First-principles data

formula	space group	system	functional	remark	harmonic mean of the directional hole effective masses [m_0]
h-BN	No. 194	-	GGA-PBE	doubtful	0.943
ZrGeO₄	No. 166	-	GGA-PBEsol	-	0.947
WSeTe	-	freestanding sheet, +2% in-plane uniaxial strain perpendicular to the shortest lattice vector	GLLB-SC	-	0.417
laurite (RuS₂)	-	at 3 gigapascals	GGA-PBEsol	-	0.887
Mo₂SSe₃	No. 156	+3.6% [0001] uniaxial strain, lateral dimensions fixed	LDA	-	1.402
Sc₂AgCuCl₈	No. 81	+4.5% (110) biaxial strain	GGA-PBEsol	doubtful	7.180
HfSnSeS₃	-	freestanding sheet, +0.8% in-plane uniaxial strain perpendicular to the shortest lattice vector	revPBE	doubtful	0.383
La4N2Se3	Pnnm	-	GGA-PBE	-	1.154